{"formula": "(101)-oriented α-cristobalite SiO2 with a single-silanol surface concentration of 4.9 × 10¹⁴ cm⁻²", "case": "N atom (in C8H21N2Sn; bonded to 2 C and Sn; accepting an H bond from O; one of 2 alike) of the adsorbed product of the step O-H* + Sn(tBu)(NMe2)3 → O-Sn(tBu)(NMe2)2* + HNMe2, adsorption density 0.61 nm⁻²", "xc": "r²SCAN+rVV10", "remark": "the product may have lower forms", "shortest bond length N-C [Å]": 1.46, "longest bond length N-C [Å]": 1.47, "bond length N-Sn [Å]": 2.06, "hydrogen-bond length from H to its acceptor (accepted from O) [Å]": 1.89, "height above the adsorbate-free surface's top heavy atom [Å]": 1.7}
{"formula": "hydroxylated (001) surface of monoclinic HfO2 with 7.6 bridging OH groups per nm²", "case": "N atom (in C4H13HfN2O; bonded to 2 C and Hf; one of 2 alike) of the adsorbed product of the step O-Hf(NMe2)3* + H2O → O-Hf(NMe2)2(OH)* + HNMe2 (earlier: Hf(NMe2)4 binds at O-H and loses NMe2 as HNMe2), adsorption density 0.95 nm⁻²", "xc": "r²SCAN+rVV10", "remark": "the product may have lower forms", "shortest bond length N-C [Å]": 1.44, "longest bond length N-C [Å]": 1.45, "bond length N-Hf [Å]": 2.06, "height above the adsorbate-free surface's top heavy atom [Å]": 2.7}